Simulation summary

PBE predicts that BBaMnPd₃ (No. 62) has an enthalpy of formation of -0.30 eV per atom.

PBEsol predicts that GePb₅Sn₂ (No. 156) has a density of electronic states g(E) within roughly 0.4 eV on either side of the Fermi level of 0.308 states/eV per atom.

PET-MAD-S 1.6 (machine-learned potential) gives Co2HfSi2 (I4/mmm) a V/N of 13.1 Å³/atom.

PBE gives BiNa₆Sb (No. 187) (-0.5% axial strain in the [11̄00] direction) a minimum optical phonon frequency ω_min at the Γ point (imaginary modes negative) of 37.32 cm^-1.

MACE-MPA-0 (machine-learned potential) predicts that C₅HfTa₄ (No. 71) (-1% axial strain in the [001] direction) has a strain energy per atom of 1.931 meV atom⁻¹ and an axial stress under uniaxial loading (tensile positive) of -5.465 GPa.

PBEsol predicts that SnSi5C6 (P3m1) has a bulk modulus of 202 GPa.

PBE gives HSeY (No. 187) ((0001) in-plane biaxial strain of +0.5%) a mh* (harmonic average over directions) of 0.214 m0, a strain energy per atom of 0.487 meV atom⁻¹ and a mean biaxial stress (tension positive) of 0.993 GPa.

PBEsol predicts that CuSbSe2O8 (Pm) has a unit-cell edge length a of 4.956 Å, a b-axis length of 6.771 Å, a lattice constant c of 5.209 Å, a ρ_calc of 4.525 g/cm³, a mean NN distance of 1.740 Å and a β angle of the conventional unit cell of 98.47 deg.

PBEsol predicts that CuSe₂ (No. 205) has a unit-cell edge length a of 6.049 Å, a ρ_calc of 6.646 g/cm³ and a mean NN distance of 2.418 Å. In the lab, CuSe2 (Pa-3) shows a = 6.123 Å (pyrite, synthesized under high pressure).

PBE gives CFe₄Ni₂ (No. 227) a V/N of 10.5 Å³/atom.

LDA gives Bi₂PbSn (No. 156) ((0001) biaxial strain, ε∥ = +1.5%, ε⊥ = 0) (remark: doubtful) a mean Fermi velocity ⟨vF⟩ of 5.472 10⁵ m/s.

SevenNet-l3i5 (machine-learned potential) gives C₃Ge₂Pb₅ (No. 156) (remark: without LO-TO splitting) a highest phonon wavenumber at q = 0 (without LO–TO splitting) of 516 cm^-1.

r2SCAN predicts that Na₂H₃CO₄F (No. 11) ((010) in-plane biaxial strain of +2%) has a strain energy per atom of 2.218 meV atom⁻¹ and a mean biaxial stress (tension positive) of 2.223 GPa.

PBE+D3(BJ) predicts that InS (No. 12) (at the lattice parameters of InSe) has an average electron effective mass of 0.31 m0. Measurements on unstrained InS (orthorhombic, Pnnm) find an electron mass of 0.4 m_e.

Tersoff (force field) gives Ge3Si (Pmn21) a V/N of 21.9 Å³/atom.

r2SCAN predicts that O₃SiSn (No. 221) has a bulk modulus of 229 GPa.